Simulation summary

1. Ge3CO8 (C2): DFT-PBEsol E_form -1.48 eV per atom
2. L10 FeNi: PBE+rVV10L computed band gap Eg 0.00 eV